formula	case	method	remark	result
reaction Al(hfac)I2* → Al(hfac)I* + I* on Al-terminated θ-CuAl2(001)	hfac: hexafluoroacetylacetonate	harmonic transition-state theory on r2SCAN+rVV10//rev-vdW-DF2	the same calculation in rev-vdW-DF2 missed its lab check on barriers; an adsorbate has partly split; an earlier saddle may be higher	log10 of the forward rate constant in s⁻¹ at 200 °C 13.0; log10 of the forward rate constant in s⁻¹ at 300 °C 12.9; log10 of the forward rate constant in s⁻¹ at 400 °C 12.8
surface reaction Mo(NH)(CO)2(ads) → Mo(CO)2(ads) + NH(ads) on Mo/N-terminated β-Mo2N(001)	-	harmonic transition-state theory on rev-vdW-DF2	this method missed its lab check on barriers	log10 of the forward rate constant in s⁻¹ at 200 °C 5.7; log10 of the forward rate constant in s⁻¹ at 300 °C 7.1; log10 of the forward rate constant in s⁻¹ at 400 °C 8.0
elementary step BHN(C(CH3)(NCH3))(CH3)* → BH* + Me-amd* on the (10-15) surface of ruthenium	Me-amd: N,N'-dimethylacetamidinate	harmonic transition-state theory on optB88-vdW//rev-vdW-DF2	the same calculation in rev-vdW-DF2 missed its lab check on barriers; a bond is so stretched that an adsorbate may be little more than its pieces; the barrier may be far too high, as the path may not begin at the reactant's lowest pose	log10 of the forward rate constant in s⁻¹ at 200 °C 6.4; log10 of the forward rate constant in s⁻¹ at 300 °C 7.5; log10 of the forward rate constant in s⁻¹ at 400 °C 8.2
cyclo[CH2CH2CH2CHCHCH]* → chd* + H* on Mo(110)	chd: 1,3-cyclohexadiene	harmonic transition-state theory on RPBE//rev-vdW-DF2	-	log10 of the forward rate constant in s⁻¹ at 200 °C 9.4; log10 of the forward rate constant in s⁻¹ at 300 °C 10.1; log10 of the forward rate constant in s⁻¹ at 400 °C 10.5; log10 of the reverse rate constant in s⁻¹ at 300 °C, per site at unit coverages 6.5
the reaction CH3* + O* → CH2* + OH* on Ir(211)	-	harmonic transition-state theory on RPBE//rev-vdW-DF2	-	base-10 logarithm of the per-site forward rate constant in s⁻¹ at 200 °C and unit coverages -1.6; base-10 logarithm of the per-site forward rate constant in s⁻¹ at 300 °C and unit coverages 1.0; base-10 logarithm of the per-site forward rate constant in s⁻¹ at 400 °C and unit coverages 2.9; log10 of the reverse rate constant in s⁻¹ at 300 °C, per site at unit coverages 0.1
SiHCl* -> SiCl* + H* on δ-Ni2Si(100) with Ni termination, in the b < a < c setting	-	harmonic transition-state theory on rev-vdW-DF2	this method missed its lab check on barriers	log10 of the forward rate constant in s⁻¹ at 200 °C 11.1; log10 of the forward rate constant in s⁻¹ at 300 °C 11.5; log10 of the forward rate constant in s⁻¹ at 400 °C 11.8; log10 of the reverse rate constant in s⁻¹ at 300 °C, per site at unit coverages 12.0
CH3CH2OH* dissociation to CH3CHOH* + H* on CO/Rh(111) with 9.9 CO species/nm²	lateral cell area: 1.01 nm²	harmonic transition-state theory on optB88-vdW//rev-vdW-DF2	the same calculation in rev-vdW-DF2 missed its lab check on clean surfaces' barriers; the barrier may be too high, as the path starts above the reactants' lowest state; the barrier may be too low, as DFT didn't follow the whole path	log10 of the forward rate constant in s⁻¹ at 200 °C 7.4; log10 of the forward rate constant in s⁻¹ at 300 °C 8.3; log10 of the forward rate constant in s⁻¹ at 400 °C 9.0
reaction Cu(hfac)2* → Cu(hfac)* + hfac* on Cu(111)	hfac: hexafluoroacetylacetonate	harmonic transition-state theory on RPBE//rev-vdW-DF2	the reactant is unbound in this method, so this means little	log10 of the forward rate constant in s⁻¹ at 200 °C 12.2; log10 of the forward rate constant in s⁻¹ at 300 °C 12.2; log10 of the forward rate constant in s⁻¹ at 400 °C 12.3